Calculated properties

At the RPBE//r2SCAN+rVV10 level, the reaction PhCOOH → C7H5O2* + H* (by C-H scission; PhCOOH = benzoic acid) on W (110), bare (1.13 nm² cell) (remark: r2SCAN+rVV10 missed its lab check on barriers) shows an activation barrier relative to the adsorbed state of 0.97 eV and an E_TS − E(separated reactants) of -0.51 eV. At the optB88-vdW//r2SCAN+rVV10 level, the reaction GeH4 → GeH3* + H* (with the H going to the surface's O, opening one of the surface's Si-O bonds) on dried amorphous SiO2, with strained, exposed Si and 1.4 free OH per nm² (1.45 nm² cell) (remark: r2SCAN+rVV10 missed its lab check on barriers; one patch of a glass that a learned potential made; the slab has a lower form) shows an activation barrier relative to the adsorbed state of 1.33 eV and an E_TS − E(separated reactants) of 0.91 eV. At the rev-vdW-DF2//r2SCAN+rVV10 level, the reaction O-H* + HfCl4 → O-HfCl3* + HCl (first ligand exchange) on Si(100)-(2×1), with one OH and one H on each dimer, and every OH on the same side of the row (1.18 nm² cell) (remark: r2SCAN+rVV10 missed its lab check on barriers) shows an E_a from the adsorbed state of 0.65 eV, a saddle-point energy relative to the separated reactants of -0.38 eV, a ΔE‡_rev (adsorbed products) of 0.25 eV and a maximum uphill energy along the full pathway through desorption, from any state to any later one of 0.65 eV. At the RPBE//r2SCAN+rVV10 level, the ligand transfer F* + Hhfac → hfac* + HF, which hands hfac to a top Y atom (originally bonded to 8 F) on YF₃(010) surface (1.66 nm² cell) (remark: r2SCAN+rVV10 missed its lab check on barriers) shows an E_a from the adsorbed state of 0.54 eV, a transition-state energy vs. reactants at infinite separation of 1.04 eV and a barrier for the reverse step, starting from the adsorbed products of 0.25 eV. At the r2SCAN+rVV10 level, the reaction WF5* + H2 → WHF4* + HF on NH₂/NH-terminated a-Si₃N₄ (4.3 and 4.3 groups/nm², respectively) following N–H* + WF₆(g) → N–WF₅* + HF(g) (1.16 nm² cell) (remark: not checked against measurements; its edge-sharing tetrahedra may be unusually reactive; one patch of a glass that a learned potential made; the precursor's own reaction is doubtful; the products lie above the transition state; the slab has a lower form) shows an activation barrier relative to the adsorbed state of 0.88 eV and an E_TS − E(separated reactants) of 0.79 eV. At the rev-vdW-DF2 on r2SCAN+rVV10 geometries level, the reaction Al-O + CH3OH → Al-OCH3 + H-O of one molecule with one Al-O bond in amorphous Al2O3 (at one 2.08 Å bond picked for a low transition state, with the attacked Al bonded to 5 O, and the leaving O to 3 Al at angles of 88° and 125° to the bond) (remark: barely checked against measurements; a learned potential made the glass; other bonds change too; probably about 0.2 eV too low, to judge by coupled cluster on molecules; the search is unsure in glasses with a metal; next to no barrier is left with zero-point energy; the attacked bond doesn't fully break; a higher saddle may lie on the way) shows an activation energy relative to the molecule's lowest-energy state next to the bond of 0.03 eV. According to rev-vdW-DF2//r2SCAN+rVV10, the reaction O-H* + AlMe2(OiPr) → O-AlMe2* + iPrOH (AlMe2(OiPr) = isopropoxodimethylaluminium) on Cu₂O(100) with 5.6×10¹⁴ cm⁻² bridging OH (copper native oxide model) (1.43 nm² cell) (remark: r2SCAN+rVV10 missed its lab check on barriers; includes a rearrangement of the surface) has an activation barrier relative to the adsorbed state of 0.49 eV. At the rev-vdW-DF2//r2SCAN+rVV10 level, the reaction C4H9S* + H2 → BuSH + H* at a full inhibitor layer of butanethiol (bound by BuSH + OH* → C4H9S* + H2O; 3.3 per nm²) on a-HfO₂ slab with 6.7 surface OH per nm² (1.19 nm² cell) (remark: r2SCAN+rVV10 missed its lab check on layers' densities and losses; one patch of a glass that a learned potential made) shows an activation barrier relative to the adsorbed state of 1.85 eV, an E_TS − E(separated reactants) of 1.82 eV, a final-state energy with products adsorbed, relative to reactants at infinite separation of 1.66 eV, a ΔE_rxn (separated reactants → separated products) of 2.15 eV and a byproduct desorption energy, E_des of 0.48 eV. According to rev-vdW-DF2//r2SCAN+rVV10, the reaction Hacac → C5H7O2* + H* (by C-H scission; Hacac = acetylacetone (enol)) on Co (0001), bare (0.84 nm² cell) (remark: r2SCAN+rVV10 missed its lab check on barriers) has an activation barrier relative to the adsorbed state of 0.34 eV and an E_TS − E(separated reactants) of -0.67 eV. At the r2SCAN+rVV10 level, the reaction O-H* + GaEt3 → O-GaEt2* + C2H6 (first ligand exchange) on hydroxylated bixbyite In2O3(111), with 3.4 bridging OH per nm² (1.78 nm² cell) (remark: this method missed its lab check on barriers) shows an E_a from the adsorbed state of 0.95 eV, a saddle-point energy relative to the separated reactants of -0.69 eV, a ΔE‡_rev (adsorbed products) of 1.80 eV and a maximum uphill energy along the full pathway through desorption, from any state to any later one of 0.95 eV. At the rev-vdW-DF2//r2SCAN+rVV10 level, the etch step (*Ge)(*GeCl)(*Si)SiCl + Cl2(g) → (*Ge)(*Si)SiCl2 + *GeCl2 (Cl2 breaking the Si-Ge dimer bond) on Si₀.₅Ge₀.₅(100)-(2×1) with its dimer atoms each bearing one Cl (1.22 nm² cell) (remark: r2SCAN+rVV10 missed its lab check on barriers; a lower path may exist; one random arrangement of the alloy) shows an E_a from the adsorbed state of 0.93 eV, a transition-state energy vs. reactants at infinite separation of 0.74 eV, an activation barrier in the reverse direction of 2.31 eV and an overall barrier (largest rise from any state to a later one) of 0.93 eV. At the rev-vdW-DF2//r2SCAN+rVV10 level, the reaction Ru(EtCp)(dmpd) → Ru(EtCp)* + dmpd* (Ru(EtCp)(dmpd) = (2,4-dimethylpentadienyl)(ethylcyclopentadienyl)ruthenium) at a full inhibitor layer of acetic acid (bound by AcOH → C2H3O2* + ½ H2; 5.6 per nm²) on bare (100) face of TiN (1.78 nm² cell) (remark: not checked against measurements; from a constrained structure, not a true saddle; its electronic state is in doubt) shows an activation barrier relative to the adsorbed state of 7.48 eV. At the HSE06-D3(BJ)//r2SCAN+rVV10 level, the reaction O-H* + GaCl3 → O-GaCl2* + HCl (first ligand exchange) on hydroxylated wurtzite ZnO(0001) (5.6 bridging OH nm⁻²) (1.08 nm² cell) (remark: r2SCAN+rVV10 missed its lab check on barriers; the polar slab has an unscreened field; the saddle may be that of another motion) shows an energy barrier measured from an intermediate of 2.09 eV, a saddle-point energy relative to the separated reactants of -2.03 eV, an E_a,rev (from an intermediate) of 1.38 eV and a maximum uphill energy along the full pathway through desorption, from any state to any later one of 2.59 eV. According to RPBE//r2SCAN+rVV10, the reaction Cl* + H* → HCl(g) (recombinative desorption) at neighbouring atoms of two dimers in one row (Si-Cl and Si-H) on otherwise H-passivated Si(001)-(2×1) surface with the first atom dimerized with a single C atom (2.36 nm² cell) (remark: r2SCAN+rVV10 missed its lab check on barriers; a state with two lone dangling bonds may have a lower, spin-polarized form; the saddle may be that of another motion) has a barrier height of 2.87 eV, a ΔE‡_rev (adsorbed products) of 0.02 eV and a maximum uphill energy along the full pathway through desorption, from any state to any later one of 2.87 eV. At the RPBE//r2SCAN+rVV10 level, the reaction B(C2H5)3(g) + H* → B(C2H5)2* + C2H6(g) (exchange with a surface group; the molecule's C atom bonds to the surface group's H atom, and the rest of the molecule stays on the surface) at a surface N adatom on H-covered GaN(0001) with a 2×2 N-adatom reconstruction (1.05 nm² cell) (remark: not checked against measurements; a higher saddle may lie on the way) shows an energy barrier measured from an intermediate of 1.47 eV, a saddle-point energy relative to the separated reactants of 1.04 eV and an E_a,rev (from an intermediate) of 1.80 eV. At the optB88-vdW//r2SCAN+rVV10 level, the reaction Ru(EtCp)(NC4H4) → Ru(EtCp)* + NC4H4* (Ru(EtCp)(NC4H4) = (ethylcyclopentadienyl)(pyrrolyl)ruthenium) on pristine C54-TiSi₂(001) (1.57 nm² cell) (remark: r2SCAN+rVV10 missed its lab check on barriers; a higher saddle may lie on the way; the adsorbed molecule has a nearly broken bond; the slab has a lower form) shows an activation barrier relative to the adsorbed state of 0.47 eV. According to optB88-vdW//r2SCAN+rVV10, the reaction imidazole → N2C3H3* + H* (by N-H scission) on Mo (110), bare (1.12 nm² cell) (remark: r2SCAN+rVV10 missed its lab check on barriers) has an activation barrier relative to the adsorbed state of 0.95 eV and an E_TS − E(separated reactants) of -1.21 eV. At the HSE06-D3(BJ)//r2SCAN+rVV10 level, the reaction SiCl2* → SiCl* + Cl* (decomposition of an adsorbed fragment; the group's Cl moves to a surface Ge atom that is bonded to its site) bridging neighbouring atoms of two dimers in one row (Ge and Ge) on otherwise clean Ge(001)-2×1 (2.56 nm² cell) (remark: r2SCAN+rVV10 missed its lab check on barriers) shows a barrier height of 0.69 eV and a ΔE‡_rev of 0.67 eV. At the r2SCAN+rVV10 level, the etch step SF6(g) → 3 F (each on 1 Al) + SF3 (near the surface, with no covalent bond to it), where the SF3 is held as a cation (SF6 breaking its S-F bond) on uncovered Al(111) surface (1.10 nm² cell) (remark: not checked against measurements; a structure isn't fully relaxed) shows an E_a from the adsorbed state of 0.31 eV, a transition-state energy vs. reactants at infinite separation of 0.12 eV, an activation barrier in the reverse direction of 4.81 eV and an overall barrier (largest rise from any state to a later one) of 0.31 eV. At the HSE06-D3(BJ)//r2SCAN+rVV10 level, the reaction OH* + aniline → NHPh* + H2O (surface group's replacement) on anatase TiO₂(001) with a terminal hydroxyl coverage of 4.7 OH/nm² (1.28 nm² cell) (remark: not checked against measurements; the barrier may be largely the molecule's release from another site) shows an E_a from the adsorbed state of 1.30 eV, a saddle-point energy relative to the separated reactants of 0.11 eV, a ΔE‡_rev (adsorbed products) of 0.08 eV and a maximum uphill energy along the full pathway through desorption, from any state to any later one of 1.47 eV. According to PBE0-D3(BJ) on r2SCAN+rVV10 geometries, the reaction Si-O + HF → Si-F + H-O of one molecule with one Si-O bond in a-Hf₂Si₂O₅N₂ (at one 1.6 Å bond picked for a low transition state, with the attacked Si bonded to 3 O and 1 N, and the leaving O to 1 Si and 1 Hf at an angle of 137° to the bond) (remark: barely checked against measurements; a learned potential made the glass; other bonds change too; probably about 0.2 eV too low, to judge by coupled cluster on molecules; the search is unsure in glasses with a metal; the highest of 2 saddles; includes the molecule's move from another atom, where it may react more easily; the attacked bond doesn't fully break) has an activation energy relative to the molecule's lowest-energy state next to the bond of 0.07 eV. According to HSE06-D3(BJ)//r2SCAN+rVV10, the reaction As (adatom) + Si (top layer) → As (top layer) + Si (adatom) (an adatom's exchange into the top layer) on 2×1-reconstructed clean Si(001) surface at −3.0% biaxial in-plane strain (2.22 nm² cell) (remark: not checked against measurements; a bare dimer is flat rather than buckled in some state) has a barrier height of 1.12 eV, a ΔE‡_rev of 0.92 eV and an overall energy barrier (largest rise from any state to a later one) of 1.12 eV. At the RPBE//r2SCAN+rVV10 level, the etch step *RuCl + *Cl → RuCl2(g) (the Ru is an adatom, and takes Cl from the terrace) on Ru(0001) with 4.0 Cl per nm² on its terrace (1.01 nm² cell) (remark: not checked against measurements; a higher saddle may lie on the way) shows an activation energy barrier of 0.47 eV. At the r2SCAN+rVV10 level, the reaction Si-Si + H2 → Si-H + H-Si of one molecule with one Si-Si bond in amorphous hydrogenated silicon carbide (a-SiC:H) containing 42 at.% hydrogen (Si₄₀C₄₄H₆₀ model) (at the bond with the lowest transition state found) (remark: barely checked against measurements; the glass is a bond-switching model; probably about 0.2 eV too low, to judge by coupled cluster on molecules) shows an activation energy relative to the molecule's lowest-energy state next to the bond of 1.43 eV.